Simulation summary

crystal; case; theory; remark; result
amorphous phase of InGaZnO4 (270 K/ps quench); "In atom (bonded to 6 O; 3.83 Å from the defect) at an O vacancy (charge 0; the missing O was bonded to 1 In and 2 Ga; nearest metals Ga at 1.7 Å, In at 2.0 Å, Ga at 2.1 Å, Ga at 3.0 Å and Zn at 3.3 Å)"; r2SCAN meta-GGA; "such values missed their lab check, which had only other elements; a learned potential made the glass"; "¹¹⁵In NQCC (C_Q) -229 MHz; electric field gradient asymmetry parameter 0.44"
clean TiSi2(001) with the C54 structure; "reaction HfCl4 → HfCl3* + Cl* at a full inhibitor layer of (dimethylamino)trimethylsilane (bound by SiMe3(NMe2) → SiC3H9* + C2H6N*; 1.3 per nm²), 1.57 nm² cell, gas at 10 Pa"; transition-state theory on r²SCAN+rVV10; "not checked against measurements; from a constrained structure, not a true saddle; the inhibitors move aside, over an unknown barrier; the slab has a lower form; the top may be a constrained point on the way into the layer; with estimated vibrations"; "log10 of the first-order pre-exponential factor for reaction of the adsorbed species in s⁻¹ at 250 °C 13.5; decadic logarithm of the rate coefficient in s⁻¹ for reaction out of the adsorbed state at 250 °C 11.0"